Compound, Theory, Shortest distance across [Å], Interface dipole [eV]
I4/m Nb5Se4(100) on F-43m BeTe(110), r2SCAN+rVV10, 2.33, -0.0944
antifluorite Ir2P(110) grown on cubic ZnS(110), r2SCAN+rVV10, 2.31, 0.0499
trigonal Sb2Te(0001) grown on rhombohedral InF3(01-12), r2SCAN+rVV10, 2.69, -0.518
α-Al(100) grown on B1 NaI(100), r2SCAN+rVV10, 3.54, 0.269
"cubic Ir(100) grown on orthorhombic SrZrO3(101), coincidence cell 2", r2SCAN+rVV10, 2.06, 1.84
α-W(100) grown on cubic CaS(100), r2SCAN+rVV10, 2.55, 2.19
"cubic Laves phase YNi2(111) grown on cubic SrO(100), coincidence cell 2", r2SCAN+rVV10, 2.04, 2.79
I4/mmm La2BiO2(101) on Fd-3m Si(100), r2SCAN+rVV10, 1.71, -3.00
Pnma Ir2Si(100) on Pnma SnS(100), r2SCAN+rVV10, 2.29, 0.989
Cmcm FeAl6(001) on P63mc AlN(10-10), r2SCAN+rVV10, 1.90, 1.03
"cubic LuS(100) grown on cubic SrO(100), coincidence cell 2", r2SCAN+rVV10, 2.05, 1.65
tetragonal Ti5Se4(100) grown on orthorhombic Zn2SnO4(010) [spinel (110)], r2SCAN+rVV10, 1.72, -0.778
D88 Ti5Si3(0001) grown on tetragonal ZrO2(101), r2SCAN+rVV10, 2.03, -0.981
α-Al(111) grown on cubic BAs(110), r2SCAN+rVV10, 2.24, -0.939
face-centered cubic Ag(110) grown on enargite Cu3AsS4(010), r2SCAN+rVV10, 2.51, -0.793
"cubic Ir(111) grown on rock-salt CdO(100), coincidence cell 2", r2SCAN+rVV10, 2.24, 1.57